First-principles data

According to r²SCAN+rVV10, ZrCp(NMe2)3 adsorbed on aminated monoclinic HfO2(001), with 3.8 bridging NH2 and 3.8 bridging OH per nm² (not dissociated, surface concentration 0.95E14 cm-2) (remark: the surface is metastable, as it has a lower form) has a shortest N-H···N hydrogen bond length, from surface H to acceptor N of 2.32 angstrom, a largest change in d(Zr–C) from the free to the adsorbed molecule of -0.046 angstrom and a largest change in d(Zr–N) from the free to the adsorbed molecule of 0.027 angstrom.
According to r²SCAN+rVV10, MeOH adsorbed on hydroxylated MgO(111), with 13.1 bridging OH per nm² (not dissociated, surface concentration 1.09E14 cm-2) has a minimum H···O distance of the O–H···O hydrogen bonds donated by the adsorbate of 1.71 angstrom, a largest change in d(O–H) from the free to the adsorbed molecule of 0.033 angstrom, a largest change in d(C–O) from the free to the adsorbed molecule of -0.011 angstrom and a largest change in d(C–H) from the free to the adsorbed molecule of 0.010 angstrom.